Simulation summary

Compound; System; Theory; Remark; log₁₀ of the rate of crossing the barrier from the gas, per free site, in s⁻¹, at p = 1 Torr and T = 100 °C; log₁₀ of the rate of crossing the barrier from the gas, per free site, in s⁻¹, at p = 1 Torr and T = 200 °C; log₁₀ of the rate of crossing the barrier from the gas, per free site, in s⁻¹, at p = 1 Torr and T = 300 °C; log₁₀ of the rate of crossing the barrier from the gas, per free site, in s⁻¹, at p = 1 Torr and T = 400 °C; log₁₀ of the first-order rate constant for reaction from the adsorbed state, in s⁻¹, at 100 °C; log₁₀ of the first-order rate constant for reaction from the adsorbed state, in s⁻¹, at 200 °C
Ge(100)-(2×1), with one SH and one H on each dimer, and every SH on the same side of the row; reaction S-H* + TiCl4 → S-TiCl3* + HCl (first ligand exchange), 1.28 nm² cell; transition-state theory on HSE06-D3(BJ)//r2SCAN+rVV10; r2SCAN+rVV10 missed its lab check on barriers; -1.3; -0.9; -0.6; -0.4; 2.9; 5.0